Relaxed structures from a DFT study of the reaction O-H* + ZnEt2 → O-ZnEt* + C2H6 (first ligand exchange) on AlN(10-10), with one OH on each top Al and one H on each top N

They can include metastable forms, forms that only their symmetry keeps from distorting, and reference structures, such as a clean host or a free molecule. Many lattices were held, and may come from another functional. Learned potentials proposed many of the starting structures, and made any amorphous part.

A slab (48 Al, 2 C, 28 H, 48 N, 12 O and 1 Zn atoms), relaxed in r2SCAN+rVV10 with the first 66 atoms held:
139
Lattice="10.556 0 0 -4.6852 8.7729 0 0 0 30" pbc="T T F"
H 3.759 1.331 6
H 6.495 2.793 6.001
H -1.322 4.256 6
H 1.415 5.717 6.001
H 4.154 7.18 6
H -3.665 8.642 6.001
O 1.744 0.235 6.521
O 4.482 1.697 6.521
O 7.219 3.159 6.521
O -0.599 4.622 6.521
O 2.139 6.083 6.521
O 4.877 7.546 6.521
H 8.129 1.276 7.295
H 0.311 2.738 7.295
H 3.049 4.2 7.295
H 5.787 5.662 7.295
H -2.032 7.125 7.295
H 0.706 8.587 7.295
Al 1.382 0.71 8.15
N 8.305 0.917 8.241
Al 4.12 2.172 8.15
N 0.487 2.38 8.241
Al 6.857 3.634 8.15
N 3.225 3.842 8.241
Al -0.961 5.096 8.15
N 5.963 5.304 8.241
Al 1.777 6.558 8.15
N -1.856 6.766 8.241
Al 4.515 8.021 8.15
N 0.882 8.228 8.241
Al 6.636 0.75 9.088
N 3.014 0.944 9.072
Al -1.182 2.212 9.088
N 5.751 2.406 9.072
Al 1.556 3.675 9.088
N 8.489 3.868 9.072
Al 4.293 5.137 9.088
N 0.671 5.33 9.072
Al -3.525 6.599 9.088
N 3.409 6.792 9.072
Al -0.787 8.061 9.088
N -4.409 8.254 9.072
Al 0 -0.001 10.861
N 6.924 0.212 10.868
Al 2.738 1.462 10.861
N -0.894 1.675 10.868
Al 5.475 2.924 10.861
N 1.844 3.137 10.868
Al -2.343 4.386 10.861
N 4.582 4.599 10.868
Al 0.395 5.848 10.861
N -3.237 6.061 10.868
Al 3.133 7.31 10.861
N -0.499 7.523 10.868
Al 5.278 0.001 11.768
N 1.645 0.212 11.762
Al 8.015 1.463 11.768
N 4.383 1.675 11.762
Al 0.197 2.925 11.768
N 7.121 3.137 11.762
Al 2.935 4.387 11.768
N -0.697 4.599 11.762
Al 5.673 5.849 11.768
N 2.041 6.061 11.762
Al -2.145 7.311 11.768
N 4.778 7.523 11.762
Al 6.844 3.657 13.55
Al 1.762 6.58 13.549
Al 1.367 0.732 13.551
N 8.294 0.943 13.557
Al 4.105 2.194 13.55
N 0.474 2.406 13.558
N 3.212 3.868 13.557
Al -0.975 5.118 13.551
N 5.951 5.331 13.556
N -1.868 6.791 13.554
Al 4.502 8.043 13.551
N 0.869 8.254 13.555
N 3.013 0.943 14.448
N 5.752 2.405 14.447
N 8.49 3.866 14.448
N 0.673 5.329 14.449
N 3.409 6.791 14.448
Al 6.647 0.732 14.451
Al -1.171 2.192 14.46
Al 1.566 3.655 14.457
Al 4.306 5.119 14.455
Al -3.512 6.583 14.458
Al -0.779 8.041 14.454
N -4.41 8.256 14.45
Al -0.007 0.017 16.232
N 6.922 0.211 16.239
Al 2.721 1.478 16.228
Al 5.466 2.948 16.224
N 1.842 3.136 16.245
Al -2.355 4.413 16.225
N 4.584 4.602 16.242
Al 0.381 5.87 16.226
N -3.233 6.067 16.239
Al 3.124 7.33 16.225
N -0.497 7.525 16.238
N 9.659 1.672 16.251
N 1.66 0.185 17.078
N 4.396 1.654 17.068
N 7.136 3.113 17.072
N -0.684 4.574 17.069
N 2.056 6.034 17.075
N 4.791 7.496 17.075
Al 0.594 8.759 17.134
Al 8.02 1.44 17.161
Al 0.204 2.904 17.168
Al 2.949 4.361 17.159
Al 5.692 5.829 17.162
Al -2.127 7.282 17.203
H 1.464 0.53 18.027
H 4.199 1.999 18.017
H 6.933 3.465 18.017
H -0.905 4.937 18.007
H 1.886 6.361 18.033
H 4.594 7.833 18.026
O 8.149 0.847 18.793
O 0.386 2.345 18.8
O 3.151 3.808 18.792
O 5.902 5.268 18.791
O -1.859 6.763 18.807
O 0.825 8.258 18.8
H 1.611 8.627 19.235
H 1.088 2.742 19.33
H 3.863 4.207 19.307
H 6.635 5.67 19.277
H 8.823 1.237 19.361
Zn -0.528 6.993 20.022
H 2.214 5.673 20.63
H 2.461 7.398 20.898
C 2.016 6.494 21.329
C 0.519 6.662 21.609
H 0.131 5.767 22.107
H 2.579 6.276 22.244
H 0.359 7.486 22.315

A slab (48 Al, 2 C, 28 H, 48 N, 12 O and 1 Zn atoms), relaxed in r2SCAN+rVV10 with the first 66 atoms held:
139
Lattice="10.556 0 0 -4.6852 8.7729 0 0 0 30" pbc="T T F"
H 3.759 1.331 6
H 6.495 2.793 6.001
H -1.322 4.256 6
H 1.415 5.717 6.001
H 4.154 7.18 6
H -3.665 8.642 6.001
O 1.744 0.235 6.521
O 4.482 1.697 6.521
O 7.219 3.159 6.521
O -0.599 4.622 6.521
O 2.139 6.083 6.521
O 4.877 7.546 6.521
H 8.129 1.276 7.295
H 0.311 2.738 7.295
H 3.049 4.2 7.295
H 5.787 5.662 7.295
H -2.032 7.125 7.295
H 0.706 8.587 7.295
Al 1.382 0.71 8.15
N 8.305 0.917 8.241
Al 4.12 2.172 8.15
N 0.487 2.38 8.241
Al 6.857 3.634 8.15
N 3.225 3.842 8.241
Al -0.961 5.096 8.15
N 5.963 5.304 8.241
Al 1.777 6.558 8.15
N -1.856 6.766 8.241
Al 4.515 8.021 8.15
N 0.882 8.228 8.241
Al 6.636 0.75 9.088
N 3.014 0.944 9.072
Al -1.182 2.212 9.088
N 5.751 2.406 9.072
Al 1.556 3.675 9.088
N 8.489 3.868 9.072
Al 4.293 5.137 9.088
N 0.671 5.33 9.072
Al -3.525 6.599 9.088
N 3.409 6.792 9.072
Al -0.787 8.061 9.088
N -4.409 8.254 9.072
Al 0 -0.001 10.861
N 6.924 0.212 10.868
Al 2.738 1.462 10.861
N -0.894 1.675 10.868
Al 5.475 2.924 10.861
N 1.844 3.137 10.868
Al -2.343 4.386 10.861
N 4.582 4.599 10.868
Al 0.395 5.848 10.861
N -3.237 6.061 10.868
Al 3.133 7.31 10.861
N -0.499 7.523 10.868
Al 5.278 0.001 11.768
N 1.645 0.212 11.762
Al 8.015 1.463 11.768
N 4.383 1.675 11.762
Al 0.197 2.925 11.768
N 7.121 3.137 11.762
Al 2.935 4.387 11.768
N -0.697 4.599 11.762
Al 5.673 5.849 11.768
N 2.041 6.061 11.762
Al -2.145 7.311 11.768
N 4.778 7.523 11.762
Al 1.762 6.581 13.549
Al 1.367 0.733 13.551
N 8.293 0.944 13.558
Al 4.105 2.194 13.55
N 0.474 2.407 13.558
Al 6.844 3.658 13.55
N 3.212 3.869 13.558
Al -0.975 5.118 13.551
N 5.951 5.332 13.555
N -1.867 6.792 13.555
Al 4.502 8.044 13.55
N 0.869 8.255 13.556
N 3.013 0.944 14.449
N 5.752 2.405 14.448
N -2.066 3.867 14.448
N 0.673 5.33 14.449
N 3.409 6.792 14.448
N -4.41 8.257 14.449
Al 6.646 0.732 14.452
Al -1.171 2.193 14.46
Al 1.566 3.656 14.458
Al 4.306 5.12 14.454
Al -3.512 6.584 14.456
Al -0.779 8.042 14.455
Al -0.008 0.019 16.231
N 6.921 0.213 16.242
Al 2.722 1.48 16.229
Al 5.466 2.949 16.225
N 1.842 3.138 16.248
Al -2.356 4.414 16.225
N 4.585 4.604 16.24
Al 0.381 5.871 16.226
N -3.233 6.068 16.236
Al 3.124 7.332 16.225
N -0.497 7.527 16.24
N 9.659 1.674 16.251
N 1.658 0.189 17.076
N 4.396 1.654 17.072
N 7.136 3.115 17.072
N -0.684 4.576 17.07
N 2.056 6.035 17.073
N 4.791 7.498 17.073
Al 0.594 8.758 17.142
Al 8.02 1.442 17.162
Al 0.204 2.906 17.171
Al 2.952 4.363 17.159
Al 5.693 5.831 17.16
Al -2.13 7.285 17.199
H 1.464 0.531 18.026
H 4.197 2.005 18.018
H 6.933 3.469 18.016
H -0.907 4.939 18.008
H 1.882 6.361 18.03
H 4.597 7.837 18.024
O 8.151 0.849 18.793
O 0.375 2.345 18.803
O 3.171 3.815 18.79
O 5.916 5.278 18.79
O -1.875 6.771 18.804
O 0.822 8.245 18.809
H 3.888 4.212 19.299
H 6.66 5.68 19.259
H 1.599 8.618 19.255
H 8.827 1.242 19.357
H 1.047 2.757 19.357
Zn -0.554 7.007 20.03
H 1.686 5.004 20.71
H 0.202 4.378 21.418
C 0.993 5.124 21.55
C 0.422 6.547 21.631
H 1.23 7.272 21.784
H 1.543 4.85 22.458
H -0.234 6.636 22.504

A slab (48 Al, 2 C, 28 H, 48 N, 12 O and 1 Zn atoms), relaxed in r2SCAN+rVV10 with the first 66 atoms held:
139
Lattice="10.556 0 0 -4.6852 8.7729 0 0 0 30" pbc="T T F"
H 3.759 1.331 6
H 6.495 2.793 6.001
H -1.322 4.256 6
H 1.415 5.717 6.001
H 4.154 7.18 6
H -3.665 8.642 6.001
O 1.744 0.235 6.521
O 4.482 1.697 6.521
O 7.219 3.159 6.521
O -0.599 4.622 6.521
O 2.139 6.083 6.521
O 4.877 7.546 6.521
H 8.129 1.276 7.295
H 0.311 2.738 7.295
H 3.049 4.2 7.295
H 5.787 5.662 7.295
H -2.032 7.125 7.295
H 0.706 8.587 7.295
Al 1.382 0.71 8.15
N 8.305 0.917 8.241
Al 4.12 2.172 8.15
N 0.487 2.38 8.241
Al 6.857 3.634 8.15
N 3.225 3.842 8.241
Al -0.961 5.096 8.15
N 5.963 5.304 8.241
Al 1.777 6.558 8.15
N -1.856 6.766 8.241
Al 4.515 8.021 8.15
N 0.882 8.228 8.241
Al 6.636 0.75 9.088
N 3.014 0.944 9.072
Al -1.182 2.212 9.088
N 5.751 2.406 9.072
Al 1.556 3.675 9.088
N 8.489 3.868 9.072
Al 4.293 5.137 9.088
N 0.671 5.33 9.072
Al -3.525 6.599 9.088
N 3.409 6.792 9.072
Al -0.787 8.061 9.088
N -4.409 8.254 9.072
Al 0 -0.001 10.861
N 6.924 0.212 10.868
Al 2.738 1.462 10.861
N -0.894 1.675 10.868
Al 5.475 2.924 10.861
N 1.844 3.137 10.868
Al -2.343 4.386 10.861
N 4.582 4.599 10.868
Al 0.395 5.848 10.861
N -3.237 6.061 10.868
Al 3.133 7.31 10.861
N -0.499 7.523 10.868
Al 5.278 0.001 11.768
N 1.645 0.212 11.762
Al 8.015 1.463 11.768
N 4.383 1.675 11.762
Al 0.197 2.925 11.768
N 7.121 3.137 11.762
Al 2.935 4.387 11.768
N -0.697 4.599 11.762
Al 5.673 5.849 11.768
N 2.041 6.061 11.762
Al -2.145 7.311 11.768
N 4.778 7.523 11.762
Al 1.368 0.732 13.55
N 8.292 0.944 13.555
Al 4.105 2.194 13.55
N 0.475 2.406 13.557
Al 6.842 3.656 13.551
N 3.211 3.868 13.558
Al -0.974 5.119 13.55
N 5.95 5.33 13.558
Al 1.763 6.579 13.55
N -1.868 6.793 13.555
Al 4.5 8.042 13.55
N 0.87 8.254 13.554
N 3.013 0.945 14.449
N 5.751 2.406 14.449
N -2.066 3.867 14.449
N 0.672 5.327 14.449
N 3.41 6.791 14.449
N -4.409 8.254 14.448
Al 6.644 0.731 14.454
Al -1.172 2.194 14.452
Al 1.566 3.654 14.46
Al 4.304 5.118 14.457
Al -3.513 6.581 14.456
Al -0.775 8.044 14.456
Al -0.01 0.02 16.225
N 6.925 0.215 16.238
Al 2.73 1.479 16.23
N 9.66 1.674 16.24
Al 5.459 2.941 16.228
Al -2.353 4.41 16.225
N 4.579 4.599 16.246
Al 0.384 5.874 16.226
N -3.235 6.064 16.244
Al 3.117 7.331 16.226
N -0.497 7.527 16.235
N 1.84 3.134 16.252
N 1.658 0.186 17.073
Al 8.018 1.445 17.137
N 4.398 1.646 17.075
N 7.133 3.114 17.071
N -0.683 4.575 17.073
N 2.053 6.037 17.074
N 4.792 7.498 17.072
Al 0.201 2.903 17.164
Al 2.941 4.367 17.17
Al 5.685 5.825 17.16
Al -2.126 7.291 17.162
Al 0.608 8.742 17.196
H 1.463 0.524 18.024
H 4.196 1.995 18.022
H 6.936 3.463 18.018
H -0.885 4.929 18.018
H 1.837 6.411 18.01
H 4.611 7.826 18.027
O 8.246 0.929 18.802
O 0.324 2.314 18.797
O 3.133 3.797 18.798
O 5.884 5.273 18.794
O -1.908 6.74 18.794
O 0.87 8.212 18.798
H 9.003 1.328 19.259
H 3.837 4.196 19.323
H 6.593 5.671 19.313
H -1.158 7.137 19.26
H 0.999 2.704 19.365
Zn 6.683 0.014 20.102
C 7.391 0.273 21.877
H 3.675 8.534 21.92
H 7.623 1.34 21.983
H 5.525 0.322 23.014
H 1.588 7.507 22.953
C 1.803 8.578 23.021
H 2.257 8.752 24.003

A slab (48 Al, 2 C, 28 H, 48 N, 12 O and 1 Zn atoms), relaxed in r2SCAN+rVV10 with the first 66 atoms held:
139
Lattice="10.556 0 0 -4.6852 8.7729 0 0 0 30" pbc="T T F"
H 3.759 1.331 6
H 6.495 2.793 6.001
H -1.322 4.256 6
H 1.415 5.717 6.001
H 4.154 7.18 6
H -3.665 8.642 6.001
O 1.744 0.235 6.521
O 4.482 1.697 6.521
O 7.219 3.159 6.521
O -0.599 4.622 6.521
O 2.139 6.083 6.521
O 4.877 7.546 6.521
H 8.129 1.276 7.295
H 0.311 2.738 7.295
H 3.048 4.2 7.295
H 5.787 5.662 7.295
H -2.032 7.125 7.295
H 0.706 8.587 7.295
Al 1.382 0.71 8.15
N 8.305 0.917 8.241
Al 4.12 2.172 8.15
N 0.487 2.38 8.241
Al 6.857 3.634 8.15
N 3.225 3.842 8.241
Al -0.961 5.096 8.15
N 5.963 5.304 8.241
Al 1.777 6.558 8.15
N -1.856 6.766 8.241
Al 4.515 8.02 8.15
N 0.882 8.228 8.241
Al 6.636 0.75 9.088
N 3.014 0.944 9.072
Al -1.182 2.212 9.088
N 5.751 2.406 9.072
Al 1.556 3.675 9.088
N 8.489 3.868 9.072
Al 4.293 5.137 9.088
N 0.671 5.33 9.072
Al -3.525 6.599 9.088
N 3.409 6.792 9.072
Al -0.787 8.061 9.088
N -4.409 8.254 9.072
N 6.924 0.212 10.868
Al 2.738 1.462 10.861
N -0.894 1.675 10.868
Al 5.475 2.924 10.861
N 1.844 3.137 10.868
Al -2.343 4.386 10.861
N 4.582 4.599 10.868
Al 0.395 5.848 10.861
N -3.237 6.061 10.868
Al 3.133 7.31 10.861
N -0.499 7.523 10.868
Al -4.685 8.772 10.861
Al 5.278 0 11.768
N 1.645 0.212 11.762
Al 8.015 1.463 11.768
N 4.383 1.674 11.762
Al 0.197 2.925 11.768
N 7.121 3.137 11.762
Al 2.935 4.387 11.768
N -0.697 4.599 11.762
Al 5.673 5.849 11.768
N 2.041 6.061 11.762
Al -2.145 7.311 11.768
N 4.778 7.523 11.762
Al 6.844 3.657 13.55
Al 1.763 6.581 13.55
Al 1.367 0.732 13.55
N 8.293 0.944 13.557
Al 4.104 2.194 13.55
N 0.474 2.406 13.558
N 3.212 3.868 13.557
Al -0.975 5.118 13.551
N 5.951 5.331 13.556
N -1.868 6.792 13.554
Al 4.501 8.043 13.551
N 0.869 8.254 13.556
N 3.013 0.943 14.449
N 5.752 2.406 14.448
N 8.49 3.866 14.448
N 0.673 5.33 14.45
N 3.409 6.792 14.449
N -4.41 8.256 14.45
Al 6.646 0.732 14.451
Al -1.172 2.193 14.459
Al 1.566 3.656 14.457
Al 4.306 5.119 14.455
Al -3.512 6.583 14.457
Al -0.779 8.041 14.455
Al -0.008 0.018 16.232
N 6.921 0.212 16.24
Al 2.721 1.479 16.228
Al 5.465 2.949 16.224
N 1.841 3.138 16.245
Al -2.356 4.414 16.225
N 4.583 4.603 16.243
Al 0.381 5.87 16.227
N -3.234 6.067 16.237
Al 3.123 7.331 16.226
N -0.498 7.526 16.239
N 9.659 1.673 16.25
N 1.659 0.186 17.078
N 4.394 1.656 17.068
N 7.135 3.114 17.072
N -0.685 4.575 17.069
N 2.055 6.036 17.076
N 4.791 7.497 17.075
Al 0.593 8.761 17.135
Al 8.019 1.442 17.161
Al 0.204 2.905 17.168
Al 2.948 4.362 17.159
Al 5.692 5.83 17.162
Al -2.129 7.283 17.202
H 1.462 0.532 18.026
H 4.198 2 18.017
H 6.932 3.468 18.016
H -0.906 4.937 18.008
H 1.885 6.361 18.034
H 4.595 7.834 18.026
O 8.153 0.852 18.793
O 0.391 2.349 18.8
O 3.148 3.808 18.792
O 5.913 5.277 18.792
O -1.872 6.761 18.805
O 0.816 8.26 18.802
H 1.595 8.633 19.245
H 1.099 2.745 19.323
H 3.851 4.214 19.314
H 6.659 5.678 19.26
H 8.831 1.242 19.357
Zn -0.561 7.018 20.034
H 2.044 5.483 20.733
H 2.458 7.193 20.787
C 1.948 6.393 21.335
C 0.483 6.735 21.631
H 0.027 5.937 22.226
H 2.522 6.229 22.255
H 0.426 7.639 22.25

A slab (48 Al, 2 C, 28 H, 48 N, 12 O and 1 Zn atoms), relaxed in r2SCAN+rVV10 with the first 66 atoms held:
139
Lattice="10.556 0 0 -4.6852 8.7729 0 0 0 30" pbc="T T F"
H 3.759 1.331 6
H 6.495 2.793 6.001
H -1.322 4.256 6
H 1.415 5.717 6.001
H 4.154 7.18 6
H -3.665 8.642 6.001
O 1.744 0.235 6.521
O 4.482 1.697 6.521
O 7.219 3.159 6.521
O -0.599 4.622 6.521
O 2.139 6.083 6.521
O 4.877 7.546 6.521
H 8.129 1.276 7.295
H 0.311 2.738 7.295
H 3.048 4.2 7.295
H 5.787 5.662 7.295
H -2.032 7.125 7.295
H 0.706 8.587 7.295
Al 1.382 0.71 8.15
N 8.305 0.917 8.241
Al 4.12 2.172 8.15
N 0.487 2.38 8.241
Al 6.857 3.634 8.15
N 3.225 3.842 8.241
Al -0.961 5.096 8.15
N 5.963 5.304 8.241
Al 1.777 6.558 8.15
N -1.856 6.766 8.241
Al 4.515 8.02 8.15
N 0.882 8.228 8.241
Al 6.636 0.75 9.088
N 3.014 0.944 9.072
Al -1.182 2.212 9.088
N 5.751 2.406 9.072
Al 1.556 3.675 9.088
N 8.489 3.868 9.072
Al 4.293 5.137 9.088
N 0.671 5.33 9.072
Al -3.525 6.599 9.088
N 3.409 6.792 9.072
Al -0.787 8.061 9.088
N -4.409 8.254 9.072
N 6.924 0.212 10.868
Al 2.738 1.462 10.861
N -0.894 1.675 10.868
Al 5.475 2.924 10.861
N 1.844 3.137 10.868
Al -2.343 4.386 10.861
N 4.582 4.599 10.868
Al 0.395 5.848 10.861
N -3.237 6.061 10.868
Al 3.133 7.31 10.861
N -0.499 7.523 10.868
Al -4.685 8.772 10.861
Al 5.278 0 11.768
N 1.645 0.212 11.762
Al 8.015 1.463 11.768
N 4.383 1.674 11.762
Al 0.197 2.925 11.768
N 7.121 3.137 11.762
Al 2.935 4.387 11.768
N -0.697 4.599 11.762
Al 5.673 5.849 11.768
N 2.041 6.061 11.762
Al -2.145 7.311 11.768
N 4.778 7.523 11.762
Al -0.974 5.12 13.55
Al 4.5 8.043 13.55
Al 1.369 0.732 13.551
N 8.292 0.944 13.555
Al 4.105 2.194 13.55
N 0.475 2.406 13.556
Al 6.842 3.656 13.551
N 3.212 3.868 13.558
N 5.95 5.331 13.558
Al 1.763 6.58 13.55
N -1.867 6.794 13.556
N 0.871 8.254 13.555
N 5.751 2.406 14.449
N -2.066 3.868 14.448
N 0.672 5.328 14.447
N 3.41 6.792 14.448
N -4.409 8.254 14.448
Al 6.644 0.731 14.455
N 3.013 0.945 14.45
Al -1.172 2.195 14.451
Al 1.566 3.655 14.459
Al 4.304 5.118 14.457
Al -3.512 6.581 14.456
Al -0.774 8.046 14.458
Al -0.009 0.021 16.224
N 6.926 0.217 16.238
Al 2.731 1.479 16.233
N -0.896 1.676 16.239
Al 5.458 2.941 16.229
N 1.842 3.134 16.249
Al -2.353 4.412 16.225
N 4.579 4.6 16.245
Al 0.382 5.876 16.224
N -3.234 6.066 16.244
Al 3.118 7.333 16.224
N -0.495 7.531 16.239
N 1.657 0.187 17.075
Al 8.016 1.452 17.134
N 4.398 1.648 17.081
N 7.132 3.119 17.069
N -0.682 4.577 17.072
N 2.054 6.036 17.066
N 4.792 7.499 17.071
Al 0.203 2.905 17.16
Al 2.941 4.367 17.167
Al 5.686 5.825 17.16
Al -2.126 7.293 17.163
Al 0.612 8.745 17.206
H 1.46 0.524 18.025
H 4.202 1.995 18.029
H 6.936 3.461 18.019
H -0.884 4.93 18.017
H 1.83 6.394 18.005
H 4.624 7.823 18.03
O 8.25 0.952 18.8
O 0.337 2.312 18.791
O 3.123 3.811 18.8
O 5.879 5.279 18.796
O -1.907 6.743 18.794
O 0.884 8.231 18.809
H 9.05 1.294 19.231
H 3.824 4.213 19.328
H 6.584 5.678 19.32
H -1.163 7.143 19.267
H 1.021 2.699 19.352
Zn 2.293 8.343 19.953
H 5.335 7.759 20.341
H 9.735 0.493 21.21
C 4.902 8.182 21.256
C 3.428 7.806 21.423
H 3.331 6.72 21.54
H 5.515 7.815 22.089
H 3.035 8.235 22.352
